{"compound": "lutetium cobalt carbide LuCoC2", "space_group": "P4/nmm", "method": "mBEEF", "N(E) within ~0.2 eV of EF [states/eV per atom]": 0.174}
{"compound": "Ti2NiZn5 intermetallic", "space_group": "I4/mmm", "system": "(110) biaxial strain, ε = +0.5%", "method": "r²SCAN+rVV10", "N(E) within ~0.2 eV of EF [states/eV per atom]": 0.649, "ΔE vs. the undeformed cell [meV atom⁻¹]": 0.263, "mean biaxial stress (tension positive) [GPa]": 0.573}
{"compound": "titanium vanadium boride Ti3VB4", "space_group": "Cm", "system": "uniaxial [100] strain of +0.75%", "method": "TM", "N(E) within ~0.2 eV of EF [states/eV per atom]": 0.478}
{"compound": "Nb4ZrFe5 intermetallic", "space_group": "P4/mmm", "system": "at 6 gigapascals", "method": "DFT-HSE06", "N(E) within ~0.2 eV of EF [states/eV per atom]": 0.559, "spin polarisation of the electronic states near the Fermi level [%]": 16.65, "maximum local spin moment [Bohr magnetons]": 2.849}
{"compound": "Np2Rh2Zn", "space_group": "P4/mbm", "method": "DFT-PBEsol", "N(E) within ~0.2 eV of EF [states/eV per atom]": 2.421, "spin polarisation of the electronic states near the Fermi level [%]": 72.77, "Hill shear modulus [GPa]": 30.92, "VRH-averaged elastic modulus E [GPa]": 85.92, "stiffness matrix element C11 [GPa]": 156.8, "stiffness matrix element C12 [GPa]": 99.74}
{"compound": "V3NP", "space_group": "I4/mcm", "system": "at the lattice parameters of Cr3NP", "method": "mBEEF", "N(E) within ~0.2 eV of EF [states/eV per atom]": 0.780}
{"compound": "IrPt4Al5 intermetallic", "space_group": "P4/mmm", "method": "DFT-HSE06", "N(E) within ~0.2 eV of EF [states/eV per atom]": 0.302}
{"compound": "TiCo4Ni intermetallic", "space_group": "F-43m", "method": "revTPSS", "remark": "doubtful", "N(E) within ~0.2 eV of EF [states/eV per atom]": 1.382, "spin polarisation of the electronic states near the Fermi level [%]": -74.15, "maximum local spin moment [Bohr magnetons]": 1.474}
{"compound": "cubic Pt3Al", "method": "MN12-SX", "N(E) within ~0.2 eV of EF [states/eV per atom]": 0.499, "⟨vF⟩ [10⁵ m/s]": 5.215}
{"compound": "CuV2Se4", "space_group": "C2/m", "method": "DFT-r2SCAN", "N(E) within ~0.2 eV of EF [states/eV per atom]": 0.660}
{"compound": "La2Ru3CoIn4 intermetallic", "space_group": "P-4m2", "method": "DFT-PBEsol", "N(E) within ~0.2 eV of EF [states/eV per atom]": 0.745}
{"compound": "molybdenum nitride MoN", "space_group": "P6_3/mmc", "system": "(11-20) biaxial strain, ε = -1.5%", "method": "r²SCAN+SOC", "N(E) within ~0.2 eV of EF [states/eV per atom]": 0.352}
{"compound": "ScAgNiGa", "space_group": "F-43m", "method": "DFT-PBEsol", "N(E) within ~0.2 eV of EF [states/eV per atom]": 0.588, "⟨vF⟩ [10⁵ m/s]": 4.413, "ΔE (vs. P63mc phase) [meV atom⁻¹]": 46.60}
{"compound": "Mn4PdFe", "space_group": "Amm2", "method": "TASK", "N(E) within ~0.2 eV of EF [states/eV per atom]": 0.547, "spin polarisation of the electronic states near the Fermi level [%]": -42.89, "maximum local spin moment [Bohr magnetons]": 3.636}
{"compound": "MnAgIn2Te4", "space_group": "I-42m", "system": "-1.5% biaxial strain in the (001) plane", "method": "DFT-HSE06", "N(E) within ~0.2 eV of EF [states/eV per atom]": 0.305, "spin polarisation of the electronic states near the Fermi level [%]": -67.11, "maximum local spin moment [Bohr magnetons]": 4.376}
{"compound": "V5Mo3", "space_group": "P4/mmm", "system": "-1.2% uniaxial strain along [001]", "method": "optB86b-vdW", "N(E) within ~0.2 eV of EF [states/eV per atom]": 1.014}